| Formula | Space group | Method | Remark | Energy of mixing ΔE_mix (reference states: W3Pt and Ta3Pt, both in space group Pm-3n) [meV per atom] |
|---|---|---|---|---|
| Ta2WPt | Ama2 | DFT-HSE06 | doubtful: it includes the strain energy of another functional's geometry | -18.62 |